Computed values

Calculations on a Cu_Hf center in monoclinic HfO2 (space group P2_1/c, No. 14) (charge -1, spin 1, about C1 symmetry, nucleus: O with 3 Hf at 2.11 to 2.21 Å and 1 Cu at 2.31 Å, 2.31 Å from the atom with the most spin) with PBEsol on HSE06 geometries (remark: the ground state is unsure) yield an isotropic ¹⁷O hyperfine coupling a of -11.5 MHz, an axial ¹⁷O hyperfine coupling b (A∥ = a + 2b) of -6.57 MHz, a quadrupole coupling eQVzz/h of ¹⁷O of -1.57 MHz and a net spin on the atom (in its Voronoi cell) of 0.080 electrons.
With DFT-LDA, we obtain for polar orthorhombic (Pca21) HfO2 with Gd on 6.25% of the cation sites and compensating vacancies on 1.56% of the O sites ((001) film at +2% biaxial strain, one quasi-random Hf30Gd2O63 cell, single domain, axis 1 the long one and 3 along the polarization as counted from fluorite) (remark: not checked against measurements) an elastic constant C11 of 312 GPa, an elastic constant C22 of 372 GPa, an elastic constant C33 of 349 GPa, an elastic constant C23 of 116 GPa, an elastic constant C13 of 98 GPa and an elastic constant C12 of 107 GPa.
With HSE06 on r2SCAN geometries, we obtain for a Ga atom (bonded to 4 O; 2.87 Å from the defect) at an O vacancy holding one H (charge -1; as H on metal; the missing O was bonded to 1 In, 1 Ga and 2 Zn; nearest metals Zn at 1.9 Å, Zn at 1.9 Å, In at 2.5 Å, Ga at 2.9 Å and In at 3.4 Å) in amorphous InGaZnO_x (In/Ga/Zn molar ratio 1/1/2) (remark: such values missed their lab check; a learned potential made the glass; it may ionize in a larger cell; metals trap two of the electrons, and in HSE06 such forms are almost never as stable as charge +1; includes a lasting rearrangement of the glass) a quadrupole coupling C_Q of ⁷¹Ga of 33.8 MHz.
With HSE06-D3(BJ)//r2SCAN+rVV10, we obtain for a neutral Pb atom on Si's site in H-saturated Si(001)-(2×1) with in-plane strain ε_xx = ε_yy = −3.0% (2.22 nm² cell) (remark: its k-points omit Γ, so the gap may be too wide) a computed gap of the thin slab with its surface states (with Pb in the fourth atomic layer (between the dimer rows)) of 1.52 eV, a highest occupied level of the slab (with Pb in the fourth atomic layer (between the dimer rows), relative to vacuum) of -5.09 eV, a lowest unoccupied level of the slab (with Pb in the fourth atomic layer (between the dimer rows), relative to vacuum) of -3.57 eV, a computed gap of the thin slab with its surface states (with Pb in the fourth atomic layer (under a dimer row)) of 1.52 eV, a highest occupied level of the slab (with Pb in the fourth atomic layer (under a dimer row), relative to vacuum) of -5.09 eV and a lowest unoccupied level of the slab (with Pb in the fourth atomic layer (under a dimer row), relative to vacuum) of -3.57 eV.
Calculations on the reaction [C5H7O2]* + Ru(chd)(CO)3 → [C5H7O2]Ru(chd)(CO)2* + CO (Ru(chd)(CO)3 = tricarbonyl(1,3-cyclohexadiene)ruthenium) at a full inhibitor layer of acetylacetone (enol) (bound by Hacac → C5H7O2* + ½ H2; 2.5 per nm²) on clean Ru(0001) (1.57 nm² cell) with r2SCAN+rVV10 (remark: not checked against measurements; an unconfirmed saddle) yield a transition-state energy (relative to the separated reactants) of 1.12 eV and an activation barrier (from the adsorbed state) of 1.91 eV.
With HSE06 hybrid DFT, we obtain for wurtzite Al0.75Sc0.25N with Zn on 8.33% of the cation sites and Zr on 8.33% of the cation sites (stress-free, one quasi-random Al28Sc12Zr4Zn4N48 cell, single domain) (remark: the same calculation in r2SCAN+rVV10 missed its lab check) a piezoelectric constant d33 of 24.3 pm/V, a piezoelectric constant d31 of -8.8 pm/V, a piezoelectric constant d15 of -2.8 pm/V and a piezoelectric constant d33,f of a clamped film (along c) of 12.91 pm/V.
Calculations on gaseous TiCpH3 (name: (cyclopentadienyl)trihydridotitanium) with ωB97X-D3(BJ) yield a shortest Ti-C distance (center to ligand) of 2.322 Å, a longest Ti-C distance (center to ligand) of 2.335 Å, a Ti-H distance (center to ligand) of 1.705 Å, a smallest Cp-Ti-H angle of 109 degrees, a largest Cp-Ti-H angle of 110 degrees and a smallest H-Ti-H angle of 109 degrees.
With PBE0-D3(BJ)//ωB97X-D3(BJ), we obtain for the gas-phase conversion of WO2Cl2 to WO2(CH3O)Cl via protonolysis by CH3OH with release of HCl (remark: the same calculation in ωB97M-V missed its lab check on transition metals' reaction enthalpies) a reaction enthalpy at 298 K of 1.6 kJ/mol.
Calculations on gaseous GaH2(NEt2) (name: (diethylamido)dihydridogallium) with ωB97M-V//ωB97X-D3(BJ) yield a vertical ionization energy of 8.14 eV.
Calculations on the conversion of H2O and Si(OH)(OSiH3)(NHSiH3)2 to SiH3(OH) and Si(OH)2(NHSiH3)2 in an aqueous medium (undissociated molecules at 1 mol/L in pure water, no explicit solvent) with ωB97M-V/SMD//B3LYP-D4 (remark: checked against only a few measurements) yield a Gibbs energy of reaction at 25 °C of 7.9 kJ/mol and an electronic energy of reaction of 24.2 kJ/mol.
With r2SCAN+rVV10, we obtain for wurtzite-type AlN with magnesium substituted on 8.33% and titanium on 8.33% of the cation sites ((0001) film at -3% biaxial strain, one quasi-random Al40Mg4Ti4N48 cell) (remark: this method missed its lab check) an electromechanical coupling kt² of 3.8 %.
With harmonic transition-state theory on r2SCAN+rVV10//rev-vdW-DF2, we obtain for decomposition of adsorbed MoO(OH)I2 to adsorbed MoOI2 and adsorbed OH on the Mo(110) surface (remark: the same calculation in rev-vdW-DF2 missed its lab check on barriers; further bonds break past the saddle) a log10 of the forward rate constant in s⁻¹ (200 °C) of 7.8, a log10 of the forward rate constant in s⁻¹ (300 °C) of 8.7, a log10 of the forward rate constant in s⁻¹ (400 °C) of 9.3 and a log10 of the backward rate constant in s⁻¹ (300 °C, per site at unit coverages) of 6.3.